Simulation summary

- L1₂-ordered AgPd₃: DFT (PBEsol) electrical resistivity at 300 K 5.2 μΩ-cm
- Ti₃C₂Si (P6₃/mmc, hexagonal): DFT (PBEsol) electrical resistivity at 300 K 15.5 μΩ-cm [experiment: resistivity 22 μΩ cm (312 MAX phase, 300 K)]
- V2Ta3 (R-3m): DFT (r2SCAN) electrical resistivity at 300 K 33.4 μΩ-cm
- ZrSc₂S₄ (Cmmm, orthorhombic): DFT (PBEsol) electrical resistivity at 300 K 36.9 μΩ-cm